| formula | system | functional | remark | result |
|---|---|---|---|---|
| low-density amorphous InGaZnO4 (5.24 g/cm³) | O atom (neighbours Zn at 2.00 Å (which has 4 O), In at 2.04 Å (4 O), In at 2.08 Å (5 O)), quenched structure 8, no defects, broadening of 1 eV, energy axis shifted so the ZnO peak matches experiment | r²SCAN with a full core hole | such values missed their lab check; a learned potential made the glass | onset of the O K-edge absorption (where the cross-section reaches 0.25 Mb) 530.98 eV; centroid of the O K-edge absorption (over 528 to 548 eV) 538.33 eV; peak energy of the O K-edge absorption (1st of 3 peaks) 532.7 eV; peak energy of the O K-edge absorption (2nd of 3 peaks) 534.4 eV; peak energy of the O K-edge absorption (3rd of 3 peaks) 539.5 eV |
| amorphous In-Ga-Zn oxide (In:Ga:Zn = 3:2:1) | O atom (neighbours Zn at 1.94 Å (which has 4 O), In at 2.09 Å (5 O), In at 2.10 Å (5 O)), defect-free, quenched sample 2, 1 eV broadening, energy scale calibrated to ZnO's measured peak | r²SCAN with half a core hole | such values missed their lab check; a learned potential made the glass | onset of the O K-edge absorption (where the cross-section reaches 0.25 Mb) 531.25 eV; centroid of the O K-edge absorption (over 528 to 548 eV) 538.33 eV; peak energy of the O K-edge absorption (1st of 4 peaks) 533.9 eV; peak energy of the O K-edge absorption (2nd of 4 peaks) 538.1 eV; peak energy of the O K-edge absorption (3rd of 4 peaks) 540.3 eV; peak energy of the O K-edge absorption (4th of 4 peaks) 544.2 eV |
| amorphous indium gallium zinc oxide with an atomic ratio of In:Ga:Zn = 1:3:2 | O atom (neighbours Ga at 1.85 Å (which has 4 O), Zn at 1.99 Å (4 O), In at 2.10 Å (5 O); 2.66 Å from the defect) at an O vacancy (charge 0; the missing O was bonded to 1 In, 1 Ga and 2 Zn; nearest metals Ga at 1.5 Å, Zn at 1.5 Å, Zn at 2.3 Å, In at 2.7 Å and Ga at 3.4 Å), broadening of 1 eV, energy axis shifted so the ZnO peak matches experiment | r²SCAN with half a core hole | such values missed their lab check; a learned potential made the glass | onset of the O K-edge absorption (where the cross-section reaches 0.25 Mb) 531.98 eV; centroid of the O K-edge absorption (over 528 to 548 eV) 538.81 eV; peak energy of the O K-edge absorption (1st of 3 peaks) 534.2 eV; peak energy of the O K-edge absorption (2nd of 3 peaks) 536.7 eV; peak energy of the O K-edge absorption (3rd of 3 peaks) 538.4 eV |
| a-Ga-Zn-O (cation ratio Ga:Zn = 1:2) | O atom (neighbours Ga at 1.84 Å (which has 4 O), Zn at 1.91 Å (4 O), Ga at 1.94 Å (5 O)), quenched structure 4, no defects, broadening of 1 eV, energy axis shifted so the ZnO peak matches experiment | LAK with a full core hole on r²SCAN geometries | such values missed their lab check; a learned potential made the glass | onset of the O K-edge absorption (where the cross-section reaches 0.25 Mb) 532.46 eV; centroid of the O K-edge absorption (over 528 to 548 eV) 538.68 eV; peak energy of the O K-edge absorption (the only peak) 534.6 eV |
| amorphous indium gallium zinc oxide with an atomic ratio of In:Ga:Zn = 5:1:6 | O atom (neighbours In at 2.06 Å (which has 6 O), In at 2.08 Å (5 O), In at 2.14 Å (6 O); 3.62 Å from the defect) at an O vacancy (charge 0; the missing O was bonded to 4 Zn; nearest metals Zn at 1.5 Å, Zn at 1.6 Å, Zn at 1.7 Å, Zn at 2.9 Å and Zn at 3.2 Å), broadening of 1 eV, energy axis shifted so the ZnO peak matches experiment | r²SCAN with half a core hole | such values missed their lab check; a learned potential made the glass | onset of the O K-edge absorption (where the cross-section reaches 0.25 Mb) 531.19 eV; centroid of the O K-edge absorption (over 528 to 548 eV) 538.42 eV; peak energy of the O K-edge absorption (1st of 2 peaks) 533.4 eV; peak energy of the O K-edge absorption (2nd of 2 peaks) 537.7 eV |
| a-In-Zn-O (cation ratio In:Zn = 1:2) | O atom (neighbours Zn at 1.88 Å (which has 3 O), In at 2.16 Å (5 O), In at 2.23 Å (6 O), In at 2.51 Å (6 O); 2.62 Å from the defect) at an O vacancy (charge +2; the missing O was bonded to 2 In and 2 Zn; nearest metals In at 2.2 Å, Zn at 2.3 Å, Zn at 2.4 Å, In at 2.6 Å and Zn at 3.4 Å), broadening of 1 eV, energy axis shifted so the ZnO peak matches experiment | r²SCAN with a full core hole | such values missed their lab check; a learned potential made the glass; includes a lasting rearrangement of the glass | onset of the O K-edge absorption (where the cross-section reaches 0.25 Mb) 530.96 eV; centroid of the O K-edge absorption (over 528 to 548 eV) 538.40 eV; peak energy of the O K-edge absorption (1st of 3 peaks) 533.1 eV; peak energy of the O K-edge absorption (2nd of 3 peaks) 537.6 eV; peak energy of the O K-edge absorption (3rd of 3 peaks) 539.1 eV |
| amorphous indium gallium zinc oxide with an atomic ratio of In:Ga:Zn = 1:4:1 | O atom (neighbours Ga at 1.78 Å (which has 4 O), Zn at 1.91 Å (5 O), Zn at 2.02 Å (5 O)), quenched structure 5, no defects, broadening of 1 eV, energy axis shifted so the ZnO peak matches experiment | r²SCAN with half a core hole | such values missed their lab check; a learned potential made the glass | onset of the O K-edge absorption (where the cross-section reaches 0.25 Mb) 532.25 eV; centroid of the O K-edge absorption (over 528 to 548 eV) 539.16 eV; peak energy of the O K-edge absorption (1st of 4 peaks) 535.5 eV; peak energy of the O K-edge absorption (2nd of 4 peaks) 540.8 eV; peak energy of the O K-edge absorption (3rd of 4 peaks) 544.0 eV; peak energy of the O K-edge absorption (4th of 4 peaks) 546.9 eV |
| a-In-Ga-O (cation ratio In:Ga = 1:2) | O atom (neighbours Ga at 1.95 Å (which has 5 O), In at 2.10 Å (6 O), In at 2.11 Å (6 O); 3.62 Å from the defect) at an O vacancy (charge 0; the missing O was bonded to 2 In and 1 Ga; nearest metals Ga at 1.6 Å, In at 1.9 Å, In at 2.4 Å, Ga at 3.0 Å and Ga at 3.4 Å), broadening of 1 eV, energy axis shifted so the ZnO peak matches experiment | LAK with a full core hole on r²SCAN geometries | such values missed their lab check; a learned potential made the glass | onset of the O K-edge absorption (where the cross-section reaches 0.25 Mb) 531.53 eV; centroid of the O K-edge absorption (over 528 to 548 eV) 538.31 eV; peak energy of the O K-edge absorption (1st of 4 peaks) 533.4 eV; peak energy of the O K-edge absorption (2nd of 4 peaks) 537.8 eV; peak energy of the O K-edge absorption (3rd of 4 peaks) 540.4 eV; peak energy of the O K-edge absorption (4th of 4 peaks) 545.0 eV |
| amorphous In-Ga oxide (In:Ga = 2:1) | O atom (neighbours Ga at 1.80 Å (which has 4 O), Ga at 1.82 Å (4 O), In at 2.20 Å (6 O); 2.54 Å from the defect) at an O vacancy (charge +2; the missing O was bonded to 1 In and 2 Ga; nearest metals Ga at 2.6 Å, In at 2.7 Å, In at 2.9 Å, Ga at 2.9 Å and Ga at 3.5 Å), 1 eV broadening, energy scale calibrated to ZnO's measured peak | r²SCAN with a full core hole | such values missed their lab check; a learned potential made the glass; includes a lasting rearrangement of the glass | onset of the O K-edge absorption (where the cross-section reaches 0.25 Mb) 532.36 eV; centroid of the O K-edge absorption (over 528 to 548 eV) 538.79 eV; peak energy of the O K-edge absorption (1st of 3 peaks) 535.1 eV; peak energy of the O K-edge absorption (2nd of 3 peaks) 537.4 eV; peak energy of the O K-edge absorption (3rd of 3 peaks) 539.1 eV |
| a-In-Zn-O (cation ratio In:Zn = 5:1) | O atom (neighbours In at 2.06 Å (which has 5 O), In at 2.16 Å (5 O), In at 2.32 Å (6 O); 2.36 Å from the defect) at an O vacancy (charge +2; the missing O was bonded to 4 In; nearest metals In at 2.1 Å, In at 2.2 Å, In at 2.4 Å, In at 2.8 Å and In at 3.6 Å), broadening of 1 eV, energy axis shifted so the ZnO peak matches experiment | r²SCAN with a full core hole | such values missed their lab check; a learned potential made the glass | onset of the O K-edge absorption (where the cross-section reaches 0.25 Mb) 530.05 eV; centroid of the O K-edge absorption (over 528 to 548 eV) 538.07 eV; peak energy of the O K-edge absorption (1st of 4 peaks) 533.2 eV; peak energy of the O K-edge absorption (2nd of 4 peaks) 536.7 eV; peak energy of the O K-edge absorption (3rd of 4 peaks) 541.9 eV; peak energy of the O K-edge absorption (4th of 4 peaks) 546.3 eV |
| amorphous In2O3 | O atom (of those within 4 Å) whose 1s level changes most at an O vacancy (charge 0) | r²SCAN with a full core hole | such values missed their lab check; a learned potential made the glass; most sites may ionize in a larger cell; some sites aren't minima in HSE06; some sites include a lasting rearrangement of the glass | onset of the O K-edge absorption (where the cross-section reaches 0.25 Mb, with 1 eV broadening, calibrated to ZnO's measured peak, mean over 21 sites) 531.09 eV; onset of the O K-edge absorption (where the cross-section reaches 0.25 Mb, with 1 eV broadening, calibrated to ZnO's measured peak, lowest of 21 sites) 530.33 eV; onset of the O K-edge absorption (where the cross-section reaches 0.25 Mb, with 1 eV broadening, calibrated to ZnO's measured peak, highest of 21 sites) 531.53 eV; scatter (1σ) of the onset of the O K-edge absorption (over 21 sites) 0.31 eV; onset of the O K-edge absorption (where the cross-section reaches 0.25 Mb, with 1 eV broadening, calibrated to ZnO's measured peak, mean over the 8 sites where it's bonded to 3 In) 530.95 eV; onset of the O K-edge absorption (where the cross-section reaches 0.25 Mb, with 1 eV broadening, calibrated to ZnO's measured peak, mean over the 13 sites where it's bonded to 4 In) 531.18 eV |
| amorphous indium gallium zinc oxide with an atomic ratio of In:Ga:Zn = 2:3:1 | O atom (neighbours Zn at 1.89 Å (which has 4 O), In at 2.04 Å (4 O), In at 2.20 Å (6 O)), quenched structure 3, no defects, broadening of 1 eV, energy axis shifted so the ZnO peak matches experiment | LAK with a full core hole on r²SCAN geometries | such values missed their lab check; a learned potential made the glass | onset of the O K-edge absorption (where the cross-section reaches 0.25 Mb) 530.43 eV; centroid of the O K-edge absorption (over 528 to 548 eV) 538.40 eV; peak energy of the O K-edge absorption (1st of 3 peaks) 532.4 eV; peak energy of the O K-edge absorption (2nd of 3 peaks) 537.7 eV; peak energy of the O K-edge absorption (3rd of 3 peaks) 542.3 eV |